| Compound | Space group | System | Theory | Result |
|---|---|---|---|---|
| tetragonal S4 Sc5 Si1 | No. 87 | - | DFT-PBEsol | E_f -1.79 eV per atom |
| HfTiMoNi | P4mm | (110) surface, 9.0 Å film | DFT-r2SCAN | surface energy per unit area 2.20 J m⁻² |
| orthorhombic ordered Mg0.5Cd0.5Te | No. 26 | (110) face, 7.9 Å film | DFT-r2SCAN | E_vac − E_VBM 5.83 eV |
| trigonal B1 Ga3 N2 P2 | No. 156 | (11-20) face, 6.7 Å film | WC | E_vac − E_VBM 5.27 eV |
| Hf4SSe7 | Pm | neutral Hf interstitial, 24-atom cell | r²SCAN+D3(BJ) | largest host-atom relaxation distance 0.080 angstrom |
| tetragonal Ca4 Pb1 Te5 | No. 139 | - | DFT-PBEsol | bulk elastic modulus 42 GPa |
| Mg2Pt3Pd8 | P-1 | (010) surface, 17.7 Å film | PET-MAD-S 1.6 (machine-learned potential) | surface energy per unit area 1.74 J m⁻² |
| orthorhombic Au2 Ba1 Mg5 | No. 71 | (100) face, 10.8 Å film | MVS | work function 3.22 eV |